Simulation summary

Pt (space group Fm3̄m, cubic), step running along the [011] direction on the (100) facet, single-layer height, without reconstruction / RPBE on rescaled PBEsol geometries (remark: not checked against measurements; not converged with the slab's thickness or the k-mesh; the unreconstructed terrace may be unstable against steps; fitted to a few narrow terraces) / step-step interaction coefficient A (energy per unit length A/w², terrace width w) 625 meV Å